First-principles data

Sc3RhCu2 (space group P-3m1) was studied in r2SCAN meta-GGA, where its interband part of Im ε(ω) at a photon energy of 3 eV equals 7.7 and its interband part of Im ε(ω) at a photon energy of 5 eV equals 11.
Within r2SCAN meta-GGA, Sc5Mg2NiPd2 intermetallic (space group #127) is found to have an interband part of Im ε(ω) at a photon energy of 3 eV of 9.2 and an interband part of Im ε(ω) at a photon energy of 5 eV of 8.6.
CuPd2O4 (space group Fd-3m) was studied in r2SCAN+U, where its interband part of Im ε(ω) at a photon energy of 0.5 eV equals 23, its interband part of Im ε(ω) at a photon energy of 0.75 eV equals 9.8, its interband part of Im ε(ω) at a photon energy of 1 eV equals 2.0, its interband part of Im ε(ω) at a photon energy of 1.25 eV equals 0.20, its interband part of Im ε(ω) at a photon energy of 1.5 eV equals 5.9 and its interband part of Im ε(ω) at a photon energy of 2 eV equals 21.
Within r2SCAN meta-GGA, Y2CuAl2 intermetallic (space group #12) is found to have an interband part of Im ε(ω) at a photon energy of 3 eV of 8.5 and an interband part of Im ε(ω) at a photon energy of 5 eV of 9.0.
Within r2SCAN meta-GGA, SrMg5Au2 intermetallic (space group #71) is found to have an interband part of Im ε(ω) at a photon energy of 3 eV of 5.1 and an interband part of Im ε(ω) at a photon energy of 5 eV of 2.3.
Mg2PdAl3 intermetallic (space group #166) was studied in r2SCAN meta-GGA, where its interband part of Im ε(ω) at a photon energy of 0.5 eV equals 50, its interband part of Im ε(ω) at a photon energy of 0.75 eV equals 60, its interband part of Im ε(ω) at a photon energy of 1 eV equals 66, its interband part of Im ε(ω) at a photon energy of 1.25 eV equals 41, its interband part of Im ε(ω) at a photon energy of 1.5 eV equals 30 and its interband part of Im ε(ω) at a photon energy of 2 eV equals 23.
La4RhZn3 intermetallic (space group #123) was studied in r2SCAN meta-GGA, where its interband part of Im ε(ω) at a photon energy of 3 eV equals 9.3 and its interband part of Im ε(ω) at a photon energy of 5 eV equals 7.0.
YNiC2 (space group Amm2) was studied in r2SCAN meta-GGA, where its interband part of Im ε(ω) at a photon energy of 3 eV equals 9.3 and its interband part of Im ε(ω) at a photon energy of 5 eV equals 5.6.